DFT results

Task: estimate the r2SCAN meta-GGA result for KRb3H4Po4 (space group Imm2).
Answer: energy of formation -0.59 eV per atom

Q: What does r2SCAN meta-GGA give for Sn2Ge4Si3C3 (space group Cm)?
A: The energy of formation is 0.59 eV per atom.